Simulation summary

Sc6Te3SeS2 in C2/m, neutral Te vacancy (site 1 of 2), 36-atom cell, from the pure elements / r2SCAN / formation enthalpy: 3.51 eV
rhombohedral AuPtNi₃Sc in R3m / MACE-MPA-0 (machine-learned potential) / average volume per atom: 14.4 Å3/atom
tetragonal Ir₃Sc₂Y in P4/mmm, (110) surface plane, 9.1-Å-thick slab / PBEsol / calculated VBM–CBM gap: 0.00 eV
cubic Fe₃O₄ in Fd3̄m, W at the Fe position (WFe) (4-fold site), 1 of 12 replaced / SOGGA11 (remark: doubtful: it includes the strain energy of another functional's geometry) / substitutional energy: 0.44 eV
trigonal TaGe₂ in P3₁12 / PBEsol / lattice constant a: 4.944 Å / unit cell dimension c: 6.738 Å
tetragonal PdZr₂Ge₂ in P4/mbm, (100) surface plane, 9.9-Å-thick slab / r2SCAN / average nearest-neighbor distance ⟨d_NN⟩: 2.625 Å / geometric slab thickness excluding atomic radii: 8.792 Å / shortest nearest-neighbor distance: 2.488 Å
hexagonal AlNbZrC in P6̄m2, (112̄0) surface plane, 4.8-Å-thick slab / r2SCAN+rVV10 / work function: 3.59 eV
trigonal ZnCd₂Se₃ in P3m1, (112̄0) surface plane, 4.2-Å-thick slab / PBEsol / surface energy: 0.28 J/m2
tetragonal Rh₂ZrHf₃ in P4/mmm, (110) surface plane, 9.2-Å-thick slab / r2SCAN / average nearest-neighbor distance ⟨d_NN⟩: 2.744 Å / geometric slab thickness excluding atomic radii: 7.055 Å / shortest nearest-neighbor distance: 2.633 Å
monoclinic In₇ScN₈ in C2/m, O at the N position (ON) (site 1 of 4), 1 of 16 replaced / r2SCAN / lattice constant a: 21.57 Å / unit cell dimension b: 3.296 Å / unit cell dimension c: 5.708 Å / avg. dopant–NN distance (6 neighbors): 2.374 Å / relative variation of the volume per atom: 1.317 %
tetragonal GaRh₂LaGe in I4mm, neutral missing La atom (VLa), 25-atom supercell, referenced to the pure elements / PET-OMat-S (machine-learned potential) / formation enthalpy: 3.64 eV
rhombohedral Pt₂Nb₃Ta₃ in R32, neutral Pt on the Nb site (PtNb), 32-site supercell / r2SCAN+SOC / DOS near E_F (about ±0.4 eV): 0.847 states/eV per atom
PtNiCu3 in Imm2, (010) surface, 5.3 Å film / HSE06 / DOS near E_F (about ±0.2 eV): 0.314 states/eV per atom / spin polarization near the Fermi level: -4.83 % / maximum atom-resolved spin moment: 1.010 Bohr magnetons
rhombohedral GaZnAg₂Sc₄ in R3̄m, Mg at the Sc position (MgSc) (next to 4 Ag, 3 Ga and 1 Zn), 1 of 16 replaced / PBEsol / DOS near E_F (about ±0.4 eV): 0.868 states/eV per atom
NbO in Pm-3m, S substituting for O, 1 in 12 / WC / DOS near E_F (about ±0.4 eV): 0.434 states/eV per atom
tetragonal AlAu₅Mg₄ in P4/mmm, (110) surface plane, 9.2-Å-thick slab / HSE06 / calculated VBM–CBM gap: 0.00 eV